When Ir₂VNb in P4/mmm is calculated with RPA@r²SCAN, the energy of formation is -0.57 eV per atom.

We ran HSE06 hybrid DFT on ZnBeMgTe₃ in P3m1 and found that its energy of formation is -0.65 eV per atom.

We ran DFT-LDA on PtTi₂N in R3̄m (remark: doubtful: it includes the strain energy of another functional's geometry) and found that its energy of formation is -1.51 eV per atom.

We ran PET-MAD-S 1.6 (machine-learned potential) on Pt3Pd3Ag3In2Ga in Cmm2 and found that its energy of formation is -0.36 eV per atom.

When In₂Zn in Cmmm is calculated with r2SCAN meta-GGA, the energy of formation is 0.12 eV per atom.

We ran HSE06 hybrid DFT on SrZnGaGe2 in I-4m2 and found that its energy of formation is -0.31 eV per atom.

We ran HSE06 hybrid DFT on TaCaGe in P4/nmm (remark: doubtful: it includes the strain energy of another functional's geometry) and found that its energy of formation is -0.46 eV per atom.

When Li2InGaSe2Te2 in C2 is calculated with PET-OMat-S (machine-learned potential), the energy of formation is -0.76 eV per atom.